{"formula": "Be3Ta2N4 (beryllium tantalum nitride)", "sg": "P6_3/mmc", "xc": "HSE06 hybrid DFT", "calculated least direct gap [eV]": 1.93, "calculated band gap with spin-orbit coupling [eV]": 1.61}
{"formula": "realgar (As4S4)", "xc": "HSE06 hybrid DFT", "calculated band gap [eV]": 2.10, "experimental value": "band gap = 2.4 eV (α-realgar)"}
{"formula": "HgBeO2 (mercury beryllium oxide)", "sg": "I-42d", "xc": "r2SCAN+rVV10", "net magnetic moment [μB per atom]": 0.00}
{"formula": "Mg3Al2As4 (magnesium aluminum arsenide)", "sg": "P-3m1", "xc": "r2SCAN+rVV10", "density [g/cm³]": 3.53, "energy above competing phases [meV/atom]": 187, "cohesive energy [eV/atom]": 3.31}
{"formula": "TaO(BO3)", "sg": "Imma", "case": "(101) slab", "xc": "r2SCAN+rVV10", "ionization potential [eV]": 6.71}
{"formula": "Ca2SbI", "sg": "R-3m", "xc": "r2SCAN+rVV10", "formation energy [eV per atom]": -1.48}
{"formula": "MgZr3N (magnesium zirconium nitride)", "sg": "Pm-3m", "case": "(221) slab", "xc": "r2SCAN meta-GGA", "work function [eV]": 3.68}
{"formula": "PdCd15Ge8Si8P32", "sg": "I-4", "xc": "r2SCANh", "calculated band gap with spin-orbit coupling [eV]": 0.98, "density [g/cm³]": 4.33, "energy above competing phases [meV/atom]": 23}